First-principles data

- orthorhombic Cl₄Cs₂I₂V (Immm, orthorhombic): r²SCAN+U+rVV10 hull distance 95 meV/atom, density 4.00 g/cm^3, formation energy per atom including spin-orbit coupling -1.556 eV per atom
- rhombohedral B₂Ga₂O₇Sr (R32, rhombohedral): r2SCAN density 3.41 g/cm^3